DFT results

Al₂Ca₂LaNi₄ in C2/m, monoclinic by r²SCAN -> real part of the dielectric function at 633 nm -4.8, ε″(633 nm) 15
NbW in P4/nmm, tetragonal by r²SCAN -> real part of the dielectric function at 633 nm -2.9, ε″(633 nm) 24
Pd₂RhSb in F4̄3m, cubic by r²SCAN -> real part of the dielectric function at 633 nm -7.4, ε″(633 nm) 13
Al₇Hf in Fm3̄m, cubic by r²SCAN -> real part of the dielectric function at 633 nm -27, ε″(633 nm) 20
PdPt₂Sr in R3̄m, rhombohedral by r²SCAN -> real part of the dielectric function at 633 nm -8.5, ε″(633 nm) 24
AuNTi₃ in Cmcm, orthorhombic by r²SCAN -> real part of the dielectric function at 633 nm -1.0, ε″(633 nm) 24
Sc2Rh5Sn in Pbam by r²SCAN -> real part of the dielectric function at 633 nm 9.8, ε″(633 nm) 26
SrCa14Mg in P4/mmm by r²SCAN -> real part of the dielectric function at 633 nm -9.7, ε″(633 nm) 4.1